First-principles data

Calculations on an O atom (neighbours Zn at 2.03 Å (which has 4 O), Ga at 2.13 Å (5 O), In at 2.23 Å (6 O), In at 2.29 Å (6 O)) in InGaZnO$_4$ (amorphous, low density, 5.24 g/cm³) (pristine structure from quench run 5, 1 eV line broadening, absolute energy scale set by the measured peak of ZnO) with r²SCAN with a full core hole (remark: not checked against measurements; a learned potential made the glass) yield a maximum cross-section σ$_{max}$ of the 1st of 2 O K-edge absorption peaks of 1.15 Mb and an O K-edge absorption cross section at the 2nd of 2 peaks of 0.85 Mb.
Calculations on an O atom (neighbours In at 2.01 Å (which has 5 O), In at 2.08 Å (5 O), In at 2.09 Å (6 O)) in amorphous indium-zinc oxide (5:1 In:Zn) (pristine structure from quench run 1, 1 eV line broadening, absolute energy scale set by the measured peak of ZnO) with r²SCAN with a full core hole (remark: not checked against measurements; a learned potential made the glass) yield a maximum cross-section σ$_{max}$ of the 1st of 4 O K-edge absorption peaks of 1.08 Mb, an O K-edge absorption cross section at the 2nd of 4 peaks of 0.86 Mb, an O K-edge absorption cross section at the 3rd of 4 peaks of 0.47 Mb and an oxygen K-edge X-ray absorption cross section at peak 4 of 4 of 0.38 Mb.